Calculated properties

| Compound | Symmetry | Case | Functional | Remark | Result |
|---|---|---|---|---|---|
| NbCu7 | Fm-3m | - | MACE-MPA-0 (machine-learned potential) | - | Hill shear modulus 43.73 GPa; polycrystalline Young's modulus (Hill) 118.5 GPa; second-order elastic constant C11 163.7 GPa; second-order elastic constant C12 122.7 GPa; second-order elastic constant C44 72.17 GPa; Hill-averaged Poisson ratio 0.355 |
| Ca4NiO6 | No. 167 | - | PBEsol | - | Hill shear modulus 67.65 GPa; polycrystalline Young's modulus (Hill) 171.4 GPa; second-order elastic constant C11 202.2 GPa; second-order elastic constant C12 81.41 GPa; second-order elastic constant C13 70.86 GPa |
| Ni4InGa5 | No. 8 | - | PET-OMat-S (machine-learned potential) | - | Hill shear modulus 56.75 GPa; polycrystalline Young's modulus (Hill) 146.2 GPa; Hill-averaged Poisson ratio 0.288; polycrystalline longitudinal sound velocity 4.926 km s⁻¹; transverse elastic wave velocity in the polycrystal 2.687 km s⁻¹; elastic Debye temperature θ_D 363.8 K |
| SrTiB4 | No. 191 | - | MACE-MPA-0 (machine-learned potential) | - | Hill shear modulus 146.2 GPa; polycrystalline Young's modulus (Hill) 342.7 GPa; second-order elastic constant C11 416.2 GPa; second-order elastic constant C12 82.78 GPa; second-order elastic constant C13 62.65 GPa; second-order elastic constant C33 332.1 GPa |
| Fe2MnB2 | No. 127 | - | PBEsol | - | Hill shear modulus 139.1 GPa; polycrystalline Young's modulus (Hill) 351.9 GPa; second-order elastic constant C11 463.3 GPa; second-order elastic constant C12 207.0 GPa; second-order elastic constant C13 183.9 GPa; second-order elastic constant C33 268.4 GPa |
| Sn2H7N3O2 | No. 2 | - | rVV10 | - | Hill shear modulus 8.72 GPa; polycrystalline Young's modulus (Hill) 22.34 GPa; Hill-averaged Poisson ratio 0.281 |
| Zr2TaCu3 | P4/mmm | - | EAM (force field) | - | Hill shear modulus 42.13 GPa; polycrystalline Young's modulus (Hill) 113.5 GPa; second-order elastic constant C11 144.7 GPa; second-order elastic constant C12 116.8 GPa; second-order elastic constant C13 108.3 GPa; second-order elastic constant C33 152.3 GPa |
| Al4P3Bi | No. 121 | fixed Ga4P3Bi cell | GFN1-xTB (tight binding) | - | Hill shear modulus 25.07 GPa; polycrystalline Young's modulus (Hill) 63.80 GPa; second-order elastic constant C11 70.69 GPa; second-order elastic constant C12 35.12 GPa; second-order elastic constant C13 34.46 GPa; second-order elastic constant C33 71.48 GPa |
| MgCdSe2 | No. 160 | - | PET-OMat-S+D3(BJ) (machine-learned potential) | - | Hill shear modulus 14.62 GPa; polycrystalline Young's modulus (Hill) 39.94 GPa; second-order elastic constant C11 73.74 GPa; second-order elastic constant C12 40.20 GPa; second-order elastic constant C13 35.33 GPa; second-order elastic constant C33 77.47 GPa |
| MnFeIr2Co2In2 | No. 23 | - | SevenNet-0 (machine-learned potential) | - | Hill shear modulus 21.94 GPa; polycrystalline Young's modulus (Hill) 63.26 GPa; highest zone-center phonon frequency of the computed cell 228.0 cm⁻¹; ΔE relative to the P-4m2 ordered structure (100% unlike pairs) 13.91 meV/atom; Hill-averaged Poisson ratio 0.442; polycrystalline longitudinal sound velocity 4.186 km s⁻¹ |
| SrGa2PtO6 | No. 148 | - | MACE-MPA-0 (machine-learned potential) | - | Hill shear modulus 45.38 GPa; polycrystalline Young's modulus (Hill) 118.4 GPa; second-order elastic constant C11 230.1 GPa; second-order elastic constant C12 93.19 GPa; second-order elastic constant C13 43.90 GPa; second-order elastic constant C33 135.5 GPa |
| SrCrO2 | No. 123 | - | PET-OMat-S (machine-learned potential) | not the ground state | Hill shear modulus 74.11 GPa; polycrystalline Young's modulus (Hill) 179.9 GPa; second-order elastic constant C11 270.8 GPa; second-order elastic constant C12 77.11 GPa; second-order elastic constant C13 31.26 GPa; second-order elastic constant C33 163.6 GPa |
| Hg3ZnSe2Te2 | No. 160 | fixed Cd3ZnSe2Te2 cell | PET-OMat-S (machine-learned potential) | - | Hill shear modulus 14.44 GPa; polycrystalline Young's modulus (Hill) 38.92 GPa; second-order elastic constant C11 65.72 GPa; second-order elastic constant C12 31.62 GPa; second-order elastic constant C13 28.40 GPa; second-order elastic constant C33 73.50 GPa |
| IrCoPbO6 | No. 163 | - | MACE-MPA-0 (machine-learned potential) | - | Hill shear modulus 37.74 GPa; polycrystalline Young's modulus (Hill) 97.44 GPa; highest zone-center phonon frequency of the computed cell 568.1 cm⁻¹; ΔE vs. P312 order -2.209 meV/atom; Hill-averaged Poisson ratio 0.291; polycrystalline longitudinal sound velocity 4.004 km s⁻¹ |
| Ga4Al4TeSe7 | No. 156 | - | PET-MAD-S 1.6+D3(BJ) (machine-learned potential) | - | Hill shear modulus 18.08 GPa; polycrystalline Young's modulus (Hill) 45.18 GPa; second-order elastic constant C11 95.86 GPa; second-order elastic constant C12 26.08 GPa; second-order elastic constant C13 9.85 GPa; second-order elastic constant C33 31.72 GPa |
| GaBP2 | No. 160 | - | PBEsol | - | Hill shear modulus 77.61 GPa; polycrystalline Young's modulus (Hill) 189.0 GPa; second-order elastic constant C11 210.8 GPa; second-order elastic constant C12 53.53 GPa; second-order elastic constant C13 50.28 GPa |
| Cs2NaLaF6 | No. 87 | fixed Rb2NaLaF6 cell | PBEsol | - | Hill shear modulus 16.36 GPa; polycrystalline Young's modulus (Hill) 43.80 GPa; second-order elastic constant C11 70.58 GPa; second-order elastic constant C12 39.07 GPa; second-order elastic constant C13 32.00 GPa |
| InAl7As7Sb | No. 8 | - | PET-OMat-S (machine-learned potential) | - | Hill shear modulus 35.84 GPa; polycrystalline Young's modulus (Hill) 90.14 GPa; Hill-averaged Poisson ratio 0.258; empirically predicted hardness H_V 5.412 GPa; polycrystalline longitudinal sound velocity 5.271 km s⁻¹; transverse elastic wave velocity in the polycrystal 3.013 km s⁻¹ |
| AgCd2AlS4 | I-42m | - | PBEsol | - | Hill shear modulus 19.18 GPa; polycrystalline Young's modulus (Hill) 52.54 GPa; second-order elastic constant C11 83.88 GPa; second-order elastic constant C12 59.78 GPa; second-order elastic constant C13 59.41 GPa |
| Co4Fe3Ni | No. 115 | - | SevenNet-l3i5 (machine-learned potential) | - | Hill shear modulus 72.82 GPa; polycrystalline Young's modulus (Hill) 194.7 GPa; second-order elastic constant C11 229.5 GPa; second-order elastic constant C12 179.8 GPa; second-order elastic constant C13 175.7 GPa; second-order elastic constant C33 270.4 GPa |
| Sc2FeZn4Ge2 | No. 139 | fixed Sc2FeAl4Ge2 cell | MACE-MPA-0 (machine-learned potential) | - | Hill shear modulus 41.09 GPa; polycrystalline Young's modulus (Hill) 108.3 GPa; second-order elastic constant C11 146.0 GPa; second-order elastic constant C12 59.55 GPa; second-order elastic constant C13 82.30 GPa; second-order elastic constant C33 156.3 GPa |
| MgZnHg2SeTe3 | Aem2 | - | PET-OMat-S (machine-learned potential) | - | Hill shear modulus 15.57 GPa; polycrystalline Young's modulus (Hill) 41.00 GPa; highest zone-center phonon frequency of the computed cell 256.1 cm⁻¹; ΔE vs. Pmm2 order -6.737 meV/atom; Hill-averaged Poisson ratio 0.317; polycrystalline longitudinal sound velocity 3.085 km s⁻¹ |
| Ti3NbO8 | No. 65 | - | MACE-MPA-0 (machine-learned potential) | - | Hill shear modulus 62.20 GPa; polycrystalline Young's modulus (Hill) 170.8 GPa; Hill-averaged Poisson ratio 0.373; polycrystalline longitudinal sound velocity 7.756 km s⁻¹; transverse elastic wave velocity in the polycrystal 3.487 km s⁻¹; elastic Debye temperature θ_D 546.0 K |
| In2CN2O2 | No. 194 | - | r2SCAN | - | Hill shear modulus 19.54 GPa; polycrystalline Young's modulus (Hill) 56.14 GPa; second-order elastic constant C11 178.4 GPa; second-order elastic constant C12 141.0 GPa; second-order elastic constant C13 115.3 GPa |
| LaScPtFeZn4 | No. 38 | - | PET-OMat-S (machine-learned potential) | - | Hill shear modulus 20.68 GPa; polycrystalline Young's modulus (Hill) 56.40 GPa; Hill-averaged Poisson ratio 0.363; polycrystalline longitudinal sound velocity 3.513 km s⁻¹; transverse elastic wave velocity in the polycrystal 1.627 km s⁻¹; elastic Debye temperature θ_D 206.3 K |
| InScN2 | No. 164 | - | PET-OMat-S (machine-learned potential) | - | Hill shear modulus 59.68 GPa; polycrystalline Young's modulus (Hill) 156.9 GPa; second-order elastic constant C11 210.5 GPa; second-order elastic constant C12 136.0 GPa; second-order elastic constant C13 93.74 GPa; second-order elastic constant C33 205.1 GPa |
| TiCu2Al5 | No. 139 | - | MACE-MPA-0 (machine-learned potential) | - | Hill shear modulus 62.32 GPa; polycrystalline Young's modulus (Hill) 159.4 GPa; second-order elastic constant C11 191.4 GPa; second-order elastic constant C12 77.03 GPa; second-order elastic constant C13 93.78 GPa; second-order elastic constant C33 171.2 GPa |
| TaHg3 | No. 187 | fixed TaAu3 cell | PET-OMat-S (machine-learned potential) | - | Hill shear modulus 46.51 GPa; polycrystalline Young's modulus (Hill) 129.5 GPa; second-order elastic constant C11 238.7 GPa; second-order elastic constant C12 178.7 GPa; second-order elastic constant C13 167.2 GPa; second-order elastic constant C33 317.6 GPa |
| MnNi2Co | No. 139 | - | MEAM (force field) | - | Hill shear modulus 74.04 GPa; polycrystalline Young's modulus (Hill) 195.8 GPa; second-order elastic constant C11 245.9 GPa; second-order elastic constant C12 144.3 GPa; second-order elastic constant C13 152.7 GPa; second-order elastic constant C33 262.4 GPa |
| NaAgGa2S4 | No. 121 | - | MACE-MPA-0 (machine-learned potential) | - | Hill shear modulus 16.68 GPa; polycrystalline Young's modulus (Hill) 45.14 GPa; second-order elastic constant C11 62.65 GPa; second-order elastic constant C12 46.64 GPa; second-order elastic constant C13 39.80 GPa; second-order elastic constant C33 85.33 GPa |
| Na2AlF5 | Immm | - | PET-MAD-S 1.6 (machine-learned potential) | - | Hill shear modulus 33.40 GPa; polycrystalline Young's modulus (Hill) 83.82 GPa; Hill-averaged Poisson ratio 0.255; polycrystalline longitudinal sound velocity 5.932 km s⁻¹; transverse elastic wave velocity in the polycrystal 3.402 km s⁻¹; elastic Debye temperature θ_D 490.4 K |
| Cd3ZnSe2Te2 | No. 160 | - | LDA | - | Hill shear modulus 15.69 GPa; polycrystalline Young's modulus (Hill) 43.20 GPa; second-order elastic constant C11 84.17 GPa; second-order elastic constant C12 47.02 GPa; second-order elastic constant C13 43.23 GPa |